Formula & Symmetry & Case & Functional & Trap level E_t − E_v (0/-) [eV] & Trap depth E_c − E_t (0/-) [eV] \\
\hline
AgCuHgSiS4 & I-4 & Cu vacancy & HSE06 & 0.06 & 1.40 \\
monoclinic CaAl4O7 (calcium dialuminate) & No. 15 & substitutional N on the O site, crystallographic site 8f, atomic coordinates (0.19, 0.44, 0.08) & HSE06 & 2.37 & 3.46 \\